Relaxed structures from a DFT study of the aqueous cleavage of the Ge-Ge bond of GeH2(GeH3)-GeH3 (a cluster model of germanium) by HF; 4 further explicit waters

They can include metastable forms and fragments. Learned potentials proposed many of the starting structures.

The reactants' complex (1 F, 3 Ge, 17 H and 4 O atoms, singlet), relaxed in B3LYP-D4 in a continuum of water:
25
pbc="F F F"
Ge -1.53 2.684 -0.003
Ge 0.712 1.796 -0.36
Ge 0.854 0.515 -2.428
F 0.894 -1.279 3.02
O 0.236 -2.842 -0.771
O -1.796 -1.184 -0.042
O 2.287 -1.773 0.7
O -1.243 -0.364 2.417
H -2.589 1.753 -0.63
H -1.84 2.807 1.505
H -1.682 4.079 -0.646
H 1.111 0.912 0.839
H 1.724 2.964 -0.415
H -0.442 -0.286 -2.663
H 1.048 1.465 -3.63
H 2.039 -0.474 -2.403
H -0.02 -0.87 2.761
H 1.015 -2.478 -0.279
H 0.444 -2.698 -1.707
H -1.061 -1.782 -0.342
H -1.78 -0.439 -0.663
H 1.839 -1.576 1.551
H 2.444 -0.901 0.305
H -1.458 -0.637 1.473
H -1.21 0.606 2.41

The products' complex (1 F, 3 Ge, 17 H and 4 O atoms, singlet), relaxed in B3LYP-D4 in a continuum of water:
25
pbc="F F F"
Ge -0.602 -2.025 1.274
Ge 0.41 -1.671 -0.916
Ge -3.195 -0.287 -1.726
F 2.22 -1.725 -0.61
O 3.132 0.671 0.483
O 1.609 2.31 -1.113
O -0.503 1.934 0.619
O 1.282 1.036 2.516
H -1.574 -0.879 1.594
H 0.524 -2.063 2.324
H -1.357 -3.365 1.274
H 0.241 -2.804 -1.943
H 0.239 -0.287 -1.557
H -2.591 0.542 -2.871
H -4.661 -0.631 -2.047
H -2.399 -1.598 -1.569
H 2.917 -0.205 0.108
H 2.244 1.759 -0.587
H 2.54 0.751 1.269
H 0.187 2.099 -0.07
H 1.969 3.209 -1.086
H -1.061 1.228 0.257
H -3.124 0.506 -0.411
H 0.555 1.306 1.9
H 0.995 0.189 2.888
